DFT results

Calculations on ReMo2TiTe8 in P-6m2, No. 187 (2 GPa) with rev-vdW-DF2 yield a density of states within about 0.4 eV of the Fermi energy of 0.446 states/eV per atom.
With HSE06@PBE, we obtain for SnSiC2 in P3m1 a calculated direct band gap of 2.781 eV.
With HSE06@PBE, we obtain for CdRbGeAs2 in P-1, No. 2 a calculated band-gap energy of 1.21 eV.
Calculations on titanium(IV) carbide in P63/mmc, No. 194 with MACE-MPA-0 (machine-learned potential) yield a lowest optical phonon frequency at Γ (imaginary shown as negative) of 270.2 cm⁻¹.
With MACE-MPA-0+D3(BJ) (machine-learned potential), we obtain for MgSnO2 in Pmm2 (Pmm2 order with 75% unlike pairs) (remark: doubtful: it relaxed to a cell whose proportions differ from the given one's by over 8%) an E_form of -1.95 eV per atom.
With mBJ, we obtain for ordered ZnS0.5Te0.5 in P3m1, No. 156 (P3m1 ordering, 25% unlike pairs) a calculated band-gap energy of 1.67 eV. Measurements on ZnS0.5Te0.5 (alloy) find a band gap of 2.36 eV.
Calculations on yttrium nickel borocarbide in I4/mmm, No. 139 ((110)-plane biaxial strain: +3%, cell clamped out of plane) with MACE-MPA-0 (machine-learned potential) yield an E_strained − E_unstrained of 23.66 meV atom⁻¹ and a mean in-plane stress (negative in compression) of 10.64 GPa.
Calculations on Mo2WTaP4 in Pmm2, No. 25 (biaxial ε_∥ = -0.8%, (001) plane) with PET-OMat-S (machine-learned potential) yield an E_strained − E_unstrained of 2.668 meV atom⁻¹ and a mean in-plane stress (negative in compression) of -3.634 GPa.
With DFT (LDA), we obtain for a free-standing 2D crystal of vanadium(IV) sulfide (-1.5% in-plane uniaxial strain perpendicular to the shortest lattice vector) a total magnetic moment per atom of 0.16 μB/atom.
Calculations on In5BN6 in P31m, No. 157 with PET-MAD-S 1.6 (machine-learned potential) yield an E_form of -0.14 eV per atom.
Calculations on zinc monoselenide in P63mc, No. 186 (in the ZnS lattice) with GW (G0W0@PBE) yield a calculated band-gap energy of 3.20 eV. Measurements on unstrained ZnSe (wurtzite, P63mc) find a band gap of 2.8 eV (0 K, direct).
Calculations on Zr2SrBaO6 in Amm2, No. 38 with PBE0@PBE yield a calculated band-gap energy of 5.78 eV.
With DFT-PBE, we obtain for Nb2TaHfC4 in P-6m2, No. 187 (-2.25% axial strain in the [0001] direction) a lattice parameter along the a axis of 3.758 angstrom, a length of lattice vector c of 8.754 angstrom, a ρ_calc of 9.200 g/cm³, a mean NN distance of 2.162 angstrom, a shortest Ta–X distance (X in the first shell) of 2.164 angstrom and a maximum first-shell bond length around tantalum of 2.170 angstrom.
With DFT (LDA), we obtain for B2 RhMn a total magnetic moment per atom of 2.04 μB/atom.
Calculations on a free-standing 2D crystal of zirconium(IV) telluride with optB88-vdW yield a density of states within about 0.2 eV of the Fermi energy of 0.270 states/eV per atom.
With DFT-PBEsol, we obtain for SnBa in Cmcm, No. 63 a density of states within about 0.2 eV of the Fermi energy of 0.410 states/eV per atom.